Crystal & Symmetry & System & Method & Remark & Result \\
\hline
Na1 P1 Zn1 & #129 & carbon replacing phosphorus (CP), in the growth limit that most favours this defect & r2SCAN with HSE06 band edges & - & formation energy with Fermi level at valence band top (charge +1) 3.29 eV; formation energy with Fermi level at valence band top (charge 0) 2.97 eV; formation energy with Fermi level at valence band top (charge -1) 3.38 eV \\
O3 Sn1 Sr1 & #63 & strontium self-interstitial (Sr_i) & r2SCAN with HSE06 band edges & further charges may be stable & transition level above valence band (+2/0) 3.60 eV; transition level below conduction band (+2/0) 0.53 eV \\
Ga1 Mg2 N4 P1 & #31 & (110)-oriented surface, outermost layer Ga, subsurface N, from the bulk band edges & HSE & - & electron affinity 0.97 eV \\
Ca1 O4 V2 & #20 & (110)-oriented surface, outermost layer O, subsurface 2 V & r2SCAN+U & - & filled surface states above valence top 0.42 eV; tensile surface stress averaged over directions 0.1 N/m \\
Ba2InO3F & P4/nmm & O vacancy, site 4f at 0.75 0.25 0.26 & HSE & further charges may be stable & transition level above valence band (+2/+1) 1.91 eV; transition level below conduction band (+2/+1) 1.71 eV; transition level above valence band (+1/0) 2.07 eV; transition level below conduction band (+1/0) 1.55 eV \\
spinel MnFe2O4 & Fd-3m & (100) surface, ending in half a plane of Mn over 2 O & r2SCAN+U & - & tensile surface stress averaged over directions 1.1 N/m \\
Al1 O4 Ta1 & #12 & aluminum antisite on the tantalum site (AlTa) & r2SCAN with HSE06 band edges & - & transition level above valence band (+2/+1) 0.06 eV; transition level below conduction band (+2/+1) 5.68 eV; transition level above valence band (+1/-1) 1.52 eV; transition level below conduction band (+1/-1) 4.22 eV; transition level above valence band (-1/-2) 2.66 eV; transition level below conduction band (-1/-2) 3.08 eV \\
Ca3 Cr1 N3 & #63 & (110)-oriented surface, outermost layer Ca, subsurface N and Ca, from the bulk band edges & r²SCAN & - & ionization energy 3.19 eV \\